Mo(110)-(2×1) with 0.5 ML of O in threefold hollow sites, C atom (in CH3; bonded to 3 H, and to 2 Mo of the surface) of reacted Hf(MeCp)2Me(OMe) (split into C13H17HfO (on Mo and O) and CH3 (on Mo)), surface coverage 0.55 nm⁻² / PBEsol ΔSCF on r2SCAN+rVV10 geometries (remark: not checked against measurements; other products may be lower) / core-level C 1s binding-energy shift (relative to C bonded to 3 H and Hf in gaseous Hf(MeCp)2Me(OMe), after adding the adsorbate-free surface's work function) 0.45 eV
beta-Ga2O3 (C2/m), S on O's site next to interstitial O, charge 0, at a 3-fold site of O, Cs symmetry / PBEsol at r2SCAN's lattice / oxygen–sulfur bond distance in the defect center 1.556 Å
*SiH₃CH₃ decomposition to *CH₃ + *SiH₃ over the Si-terminated (10-12) facet of NbSi₂ already covered by 16.9 Nb adatoms per nm², slab cell with a surface area of 1.53 nm² / r2SCAN+rVV10//rev-vdW-DF2 (remark: the same calculation in rev-vdW-DF2 missed its lab check on clean surfaces' barriers; the surface itself rearranges; the layer rearranges into a lower form than its reference; an adsorbed state may be short-lived; the layer is metastable; only an estimate, as no saddle converged) / reverse activation barrier from the separately adsorbed products 0.90 eV
a 4-atom Co cluster on bare AlN(10-10), lowest form found, unreacted with the surface / r2SCAN+rVV10 (remark: this method missed its lab check; the reference is hcp Co, though this method puts fcc lower) / energy per atom relative to the bulk metal 1.47 eV
H₂O + GeF(OH)(SiH₃)₂ → GeF(OH)₂(SiH₃) + SiH₄ (in water), undissociated solutes at 1 mol L⁻¹ in pure water, no explicit solvent molecules / ωB97M-V/C-PCM//B3LYP-D4 (remark: checked against only a few measurements) / ΔG of reaction (25 °C) -43.2 kJ/mol
N on Si's site with added H near the interface of pseudomorphic Si0.75Ge0.25 on Si(001), 7.9 angstroms inside the Si₀.₇₅Ge₀.₂₅ from interface 1 / HISS (remark: one site in one model; shallow levels aren't counted; the passivant doesn't stay bonded at the defect) / sole stable charge state within the Si₀.₇₅Ge₀.₂₅ band gap 0.00 e
elementary step CH₃C(CH)O* + * → CH₃CCH* + O* on Ir(100) / harmonic transition-state theory on rev-vdW-DF2 (remark: this method missed its lab check on barriers) / base-10 logarithm of the forward reaction rate constant in s⁻¹ at 200 °C 3.8 / base-10 logarithm of the forward reaction rate constant in s⁻¹ at 300 °C 5.5 / base-10 logarithm of the forward reaction rate constant in s⁻¹ at 400 °C 6.6 / log10 of the reverse rate constant in s⁻¹ at 300 °C, per site at unit coverages 1.6
low-cristobalite SiO₂(101) carrying 4.9 single silanol (≡Si–OH) sites per nm², etch step (*O)2SiCl2 + HCl(g) + H2O(g) → (*O)SiCl3 + *OH + H2O(g) (HCl breaking the Si-O back bond, with H2O as the proton's relay; once the site has reacted with 1 HCl), A_cell = 1.63 nm² / r2SCAN+rVV10 (remark: not checked against measurements; a better way to the gas may need less) / desorption energy E_des of the volatile product 0.62 eV